Computed values

crystal; symmetry; method; density of electronic states g(E) within roughly 0.4 eV on either side of the Fermi level [states/eV per atom]
monoclinic Sn2Pb3HgSe6; C2/m; DFT (r2SCAN); 0.130